DFT results

monoclinic potassium yttrium double tungstate by r²SCAN shifted to the HSE06 gap => direct absorption onset at α = 1 μm⁻¹ 5.32 eV, theoretical offset of the absorption onset above the band gap 0.14 eV, direct absorption onset at α = 10 μm⁻¹ 5.43 eV, direct optical absorption coefficient α at λ = 589 nm 0.00 per μm, photovoltaic efficiency limit of a 0.5 μm film from direct optical transitions 0.0 %
WTeSe in P-3m1 by r²SCAN+rVV10 => volume 23.0 Å³ per atom